Calculated properties

formula & space group & system & method & remark & local magnetic moment on the Pd atom in charge state +1, within its PAW sphere [μ_B] & local magnetic moment on the Pd atom in charge state -1, within its PAW sphere [μ_B] & local magnetic moment on the Pd atom in charge state -2, within its PAW sphere [μ_B] & local magnetic moment on the Pd atom in charge state -3, within its PAW sphere [μ_B] \\
\hline
Si2CN4 & Aea2 & Pd on Si's site & r²SCAN & the spin is unsure & 0.18 & 0.51 & 1.17 & 0.67 \\